a 4-atom Sn cluster on Mo(110), with half a layer of O in threefold hollows (2×1) (lowest form found, unreacted with the surface) was studied in GGA-PBEsol (remark: the same calculation in r2SCAN+rVV10 missed its lab check; a larger cell may hold a lower, longer shape; the program warned about an electronic state), where its E_b/n relative to isolated gas-phase atoms (positive = bound) equals 3.60 eV.

Mn_6 supported on CH3-passivated Si(111), every top-layer Si atom capped by a single CH3 (best structure from the search, no reaction with the substrate) was studied in GGA-PBEsol (remark: the same calculation in r2SCAN+rVV10 missed its lab check; may include a change of the surface itself; rests on an intact structure that is metastable against reacting with the surface; a cluster changed between flat and heaped in this method; its magnetic state differs between methods; the flat form isn't level), where its E_b/n relative to isolated gas-phase atoms (positive = bound) equals 1.94 eV and its ΔE of fission into supported clusters of size 3 and 3 equals 5.93 eV.

Within GGA-PBEsol, Sn_3/β-Si3N4(0001) (bare surface) (best structure from the search, no reaction with the substrate) (remark: the same calculation in r2SCAN+rVV10 missed its lab check; the program warned about an electronic state; a cluster changed between flat and heaped in this method; the surface is metastable, as it has a lower form) is found to have an E_b/n relative to isolated gas-phase atoms (positive = bound) of 4.52 eV.